PtIn2 (space group I4/mcm, tetragonal) by r2SCAN+rVV10 (remark: doubtful: it includes the strain energy of another functional's geometry) -> ΔH_f -0.48 eV per atom
BeZnSiGeAs4 (space group C2, monoclinic), C2 order by HSE -> ΔH_f -0.27 eV per atom